We ran DFT (PBEsol) on KGaGeSe$_4$ [I$\bar{4}$] and found that its static relative permittivity is 8.9.

When AgCuScAlS4 [I-4] is calculated with DFT (PBEsol), the static relative permittivity is 10.2.

We ran DFT (r2SCAN) on AlInO2 [I4mm] (-1% uniaxial strain along [110]) and found that its static relative permittivity is 9.2.

When CaGe$_4$O$_9$ [C2] (+1% biaxial strain in the (010) plane, other dimensions held) is calculated with DFT (PBEsol), the static relative permittivity is 14.2.

We ran DFT (PBEsol) on Li$_3$TaO$_4$ [C2/m] (remark: doubtful: two programs disagree under PBEsol) and found that its static relative permittivity is 33.5.

We ran AM05 on Na$_2$TlNbO$_4$ [I$\bar{4}$2m] (-3% biaxial strain in the (001) plane) and found that its static relative permittivity is 26.9.

We ran DFT (PBEsol) on FrYS$_2$ [P6$_3$/mmc] and found that its static relative permittivity is 13.0.

When K2NaLiSSe [Pmm2] is calculated with DFT (r2SCAN), the static relative permittivity is 9.6.